| formula | space group | functional | compression modulus [GPa] |
|---|---|---|---|
| NbIn4 | Im-3m | DFT (r2SCAN) | 64 |